{"compound": "orthorhombic Na3Sr2CaAsSb2", "space_group": "Amm2", "method": "PBEsol+D3(BJ)", "E_f [eV atom⁻¹]": -0.88}
{"compound": "orthorhombic C2GeSi5", "space_group": "Pmm2", "method": "PET-OMat-S (machine-learned potential)", "E_f [eV atom⁻¹]": 0.18}
{"compound": "InGaSSe2", "space_group": "R3m", "method": "rVV10", "E_f [eV atom⁻¹]": -0.59}
{"compound": "MgCdSe2", "space_group": "Pmc21", "method": "PET-OMAD-S+D3(BJ) (machine-learned potential)", "E_f [eV atom⁻¹]": -0.82}
{"compound": "cubic MgZrCuZn", "space_group": "F-43m", "method": "PET-MAD-S 1.6 (machine-learned potential)", "E_f [eV atom⁻¹]": -0.24}
{"compound": "rhombohedral Ga3Al2P3Sb2", "space_group": "R3m", "method": "PET-OMAD-S (machine-learned potential)", "E_f [eV atom⁻¹]": -0.26}
{"compound": "monoclinic ZrTi3C2", "space_group": "Pm", "method": "PBEsol", "E_f [eV atom⁻¹]": -0.68}
{"compound": "orthorhombic Mg2CdNi3Zn2", "space_group": "Immm", "method": "rev-vdW-DF2", "remark": "doubtful: it includes the strain energy of another functional's geometry", "E_f [eV atom⁻¹]": -0.15}
{"compound": "stannite Ag2ZnGeS4", "method": "MS-B86bl", "E_f [eV atom⁻¹]": -0.27, "measured": "Ag2ZnGeS4 (phase not stated): formation enthalpy -449.2 kJ/mol (298 K)"}
{"compound": "Sr2Mg2HfScPd4", "space_group": "C222", "method": "r2SCAN+rVV10", "remark": "doubtful: it includes the strain energy of another functional's geometry", "E_f [eV atom⁻¹]": -0.54}
{"compound": "LiGaSTe", "space_group": "Cc", "method": "HSE06", "E_f [eV atom⁻¹]": -0.93}
{"compound": "tetragonal SrCuSn", "space_group": "P4/nmm", "method": "WC", "remark": "doubtful: it includes the strain energy of another functional's geometry", "E_f [eV atom⁻¹]": -0.45}